First-principles data

Task: estimate the GAM result for GaLiK₂As₂(110) in Cmce, #64 (4.8 Å film).
Answer: ionisation energy 2.9 eV

Q: What does DFT-HSE06 give for the (100) surface of YAl3O6 in C2/c (9.6 Å film)?
A: The ionisation energy is 5.9 eV.

Task: estimate the HSE12 result for a (100) thin film of Zn₃MgO₄ (about 11 Å thick, with Sn for the outermost Zn).
Answer: ionisation energy 5.3 eV

Task: estimate the MS2 result for the (110) surface of Ag2ClBr in I-42d (8.5 Å film).
Answer: ionisation energy 6.6 eV

Q: What does SOGGA give for ZnCu₂Cl₄(101) in I-42m, #121 (9.5 Å film)?
A: The ionisation energy is 5.5 eV.

Task: estimate the DFT-r2SCAN result for CoCaF₄(001) in I4₁/a, #88 (10.9 Å film).
Answer: ionisation energy 5.8 eV

Task: estimate the DFT-r2SCAN result for Al substituting for Ga (site 3 of 3) in a sheet of InGa3Se4 (1 in 12) (remark: doubtful).
Answer: ionisation energy 6.1 eV

Task: estimate the TASK result for In₄RbI₅(110) in I4/m, #87 (7.7 Å film).
Answer: ionisation energy 5.6 eV

Q: What does r2SCAN+D4 give for zinc aluminum selenide(101) in I-42m, #121 (14.6 Å film)?
A: The ionisation energy is 6.3 eV.

Q: What does HSEsol give for VCa₂O₄(010) in Pbam, #55 (9.2 Å film)?
A: The ionisation energy is 4.4 eV.

Task: estimate the DFT-HSE06 result for the (110) surface of RbBaHgBi in F-43m (5.9 Å film).
Answer: ionisation energy 3.0 eV

Q: What does SCAN give for SrHN(010) in Cmcm, #63 (12.6 Å film)?
A: The ionisation energy is 2.3 eV.

Task: estimate the DFT-HSE06 result for HgAg₂GeS₂Se₂(110) in Fmm2, #42 (8.6 Å film).
Answer: ionisation energy 6.3 eV

Task: estimate the DFT-PBEsol result for a (10-10) thin film of Ba₃Na₃AsSb₂ (about 7 Å thick (on the ordered crystal's own axes), with Ca for the outermost Ba).
Answer: ionisation energy 3.6 eV

Task: estimate the HSE12 result for GaCd₂AgS₄(100) in I-42m, #121 (5.7 Å film).
Answer: ionisation energy 7.0 eV

Task: estimate the PBEsol+D3 result for germanium(IV) oxide(100) in Pnma, #62 (9.7 Å film).
Answer: ionisation energy 6.9 eV